DFT results

With PBE, we obtain for trigonal ordered Ga0.5In0.5As0.5Sb0.5 [P3m1] ((0001) in-plane biaxial strain of +1.5%) a strain normal to the (0001) plane of -0.722 %.
With PBE, we obtain for orthorhombic ordered Mg0.25Cd0.25Zn0.5O [Amm2] a volume of 14.0 Å³ per atom.
Calculations on GeSi3C3Sn [Pmm2] (+3% uniaxial strain along [100], other dimensions held) with PET-MAD-S 1.6 (machine-learned potential) yield an energy relative to the unstrained cell of 11.31 meV/atom and a uniaxial stress, positive in tension of 8.482 GPa.
With RPBE, we obtain for rhombohedral ordered Mg0.5Zn0.5S0.5Se0.5 [R3m] a bulk modulus of 54 GPa.